Computed values

formula & space group & case & functional & ionization potential [eV] \\
\hline
Sn$_{2}$PbTe$_{3}$(100) surface & Immm & 4.5-Å-thick slab & HSEsol+SOC & 4.8 \\
Bi$_{2}$O$_{2}$S(001) surface & Pnnm & 5.7-Å-thick slab & vdW-DF3-opt1 & 5.1 \\
MoO$_{2}$Cl$_{2}$ & Pmc2$_{1}$ & 2D slab, 1 monolayer & HSE06 & 9.0 \\
LuFrSe$_{2}$ & - & (11-20)-oriented slab, approximately 8 Å thick, indexed in the ordered unit cell, with Cs on the outermost Fr sites & r2SCAN & 4.3 \\